First-principles data

| Formula | Symmetry | System | Theory | Remark | Result |
|---|---|---|---|---|---|
| TaCo2B4 | Immm | (001) surface, 12.4 Å film | r2SCAN meta-GGA | - | mean nearest-neighbor separation 1.931 Å; slab thickness between the outermost nuclei 10.64 Å; shortest interatomic distance d_min 1.783 Å |
| Au4In5Sn3 | Fmm2 | neutral In vacancy (site 1 of 3), 24-atom cell, from the pure elements | r2SCAN meta-GGA | - | E_form 0.8 eV |
| Al3Ru2 | #139 | vanadium replacing ruthenium, 1 in 10 | DFT (PBEsol) | - | electronic density of states near the Fermi level (within about 0.4 eV) 0.329 states/eV per atom; spin polarization ratio near the Fermi energy 6.61 %; cell spin magnetic moment 1.057 μ_B; highest spin moment of any atom 0.847 μ_B |
| trirutile VTa2O6 | - | In_V, 1 in 4 | r2SCAN meta-GGA | not the ground state | length of lattice vector a 4.784 Å; c-axis lattice parameter 9.202 Å; average bond length at the dopant site (6 nearest neighbors) 2.153 Å; volume change per atom 1.500 % |
| CdMg2N2 | #139 | - | PET-OMAD-S (machine-learned potential) | - | volume 13 A^3/atom |
| MoZrO5 | #15 | Cl_O (site 2 of 3), 1 in 20 | DD-r2SCANH | doubtful: the result may have an error that comes from the set-up or the analysis | highest spin moment of any atom 0.499 μ_B |
| La6NO5 | C2/m | (010) surface, 10.9 Å film | DFT (PBEsol) | - | electronic density of states near the Fermi level (within about 0.2 eV) 0.612 states/eV per atom |
| CoIr | #62 | (100)-oriented surface, 9.1 Å film | HISS | - | magnetization M 1.7 Bohr magnetons per atom |
| fcc Co | - | (111)-oriented surface, 14.0 Å film | TM | - | magnetization M 1.7 Bohr magnetons per atom |
| CuAuPdY3Mg3 | #143 | - | r2SCAN+SOC | - | electronic density of states near the Fermi level (within about 0.4 eV) 0.716 states/eV per atom |
| AlCu3Pt4 | #12 | (100)-oriented surface, 9.9 Å film | PET-OMat-S (machine-learned potential) | - | E_surf 1.7 J/m2 |
| HfSc2Mg | #123 | (110)-oriented surface, 4.5 Å film | HSE06 hybrid DFT | - | calculated E_gap 0.0 eV |
| Ru3NbGe2 | #123 | - | PET-OMAD-S (machine-learned potential) | - | enthalpy of formation -0.3 eV/atom |
| RuCuAl2 | Fm-3m | (110) surface, 8.4 Å film | rev-vdW-DF2 | - | calculated E_gap 0.0 eV |
| Pt6Rh2Ru | #12 | (010)-oriented surface, 7.7 Å film | HSE06 hybrid DFT | - | electronic density of states near the Fermi level (within about 0.2 eV) 0.935 states/eV per atom |
| AlCdAgTe3 | #8 | Ga_Cd, 1 in 6 | HSE06 hybrid DFT | - | calculated maximum gap around the Fermi energy 0.670 eV; calculated HOMO-LUMO energy gap ΔEHL 0.000 eV |
| Ti5MnPt6 | Immm | (001) surface, 11.8 Å film | r2SCAN+rVV10 | doubtful | magnetization M 0.6 Bohr magnetons per atom |
| palmierite-type V2Sr3O8 | - | Na_V, 1 in 4 | r2SCAN+rVV10 | doubtful: the cell's symmetry or starting geometry may have kept it from a lower structure | substitution energy 12.9 eV |
| α-Li2O | - | (311)-oriented surface, 18.0 Å film | DFT-LDA | doubtful: it includes the strain energy of another functional's geometry | E_surf 1.7 J/m2 |
| CuPtBa2 | #160 | (11-20)-oriented surface, 8.9 Å film | r2SCAN meta-GGA | - | calculated E_gap 0.0 eV |
| Zr2Hf2CN | #65 | (100)-oriented surface, 7.5 Å film | r2SCAN meta-GGA | - | E_surf 2.2 J/m2 |
| Ga2Ag3Sr | #12 | (110)-oriented surface, 8.2 Å film | HSEsol | - | calculated E_gap 0.0 eV |
| 4H-Ag | #194 | Nb_Ag (site 1 of 2), 1 in 36 | HSE03 | - | electronic density of states near the Fermi level (within about 0.4 eV) 0.323 states/eV per atom |
| In4As3Sb | #1 | - | HSE06 hybrid DFT | - | calculated maximum gap around the Fermi energy 0.252 eV; calculated HOMO-LUMO energy gap ΔEHL 0.252 eV |